Computed values

Ba8In2Sn (space group C2/m) by r2SCAN -> D(EF) with spin-orbit interaction 0.36 per eV per atom
magnesium plutonium osmium oxide Mg₂PuOsO₈ (space group Cmmm) by r2SCAN -> electron effective mass along b 1.9 m_0, electron effective mass along c 3.2 m_0, electron effective mass along the a axis 3.8 m_0
Zr2NiSi (space group Amm2) by r2SCAN -> N_4d(EF) of Zr in states/(eV·Zr atom) 1.26, N_3d(EF) of Ni in states/(eV·Ni atom) 0.73, N_3p(EF) of Si in states/(eV·Si atom) 0.27
Na₂IrTeO₆ (space group R3) by r²SCAN shifted to the HSE06 gap -> no(589 nm) 2.24, refractive index along the c axis at 589 nm 1.82